Simulation summary

DD-RSH-CAM run on Al7BN8 (Cm, #8), C replacing Al (C_Al), ordered-alloy cell, site 4b, N coordination number 4, mean interatomic distance to these N atoms 1.90 Å finished: d_min(C–N), q = -5 = 1.49 Å, C off-site displacement, q = -5 = 1.77 Å